* OsAl in Pm-3m, free-standing 1.95 nm thick (100) film, 13 atomic layers, both faces Al-terminated: r2SCAN meta-GGA relaxed interlayer spacing (layers 1 and 2 from the top) 1.258 Å, relaxed interlayer spacing (layers 2 and 3 from the top) 1.559 Å, relaxed interlayer spacing (layers 3 and 4 from the top) 1.499 Å
* Nb in Im-3m, unsupported (110) film with a thickness of 1.17 nm, made, 5-atomic-layer slab, ordered N adsorption on the top side at a coverage of 6.4 × 10¹⁴ atoms/cm²: r2SCAN meta-GGA (remark: magnetic here, unlike the bulk, perhaps spuriously) relaxed interlayer spacing (layers 1 and 2 from the top) 2.389 Å, relaxed interlayer spacing (layers 2 and 3 from the top) 2.318 Å, relaxed interlayer spacing (layers 3 and 4 from the top) 2.362 Å
* Ru2Al3 in I4/mmm, unsupported (001) film with a thickness of 0.71 nm, made, 5 atomic layers, Al termination top and bottom, bulk-truncated d_12(Al–Ru) = 1.26 Å: r2SCAN meta-GGA relaxed interlayer spacing (layers 1 and 2 from the top) 1.170 Å, relaxed interlayer spacing (layers 2 and 3 from the top) 1.541 Å, relaxed interlayer spacing (layers 3 and 4 from the top) 1.541 Å
* TaC in Fm-3m, unsupported (110) film with a thickness of 0.47 nm, made, 3-atomic-layer-thick film: r2SCAN meta-GGA (remark: magnetic here, unlike the bulk, perhaps spuriously) relaxed interlayer spacing (layers 1 and 2 from the top) 1.504 Å, relaxed interlayer spacing (layers 2 and 3 from the top) 1.504 Å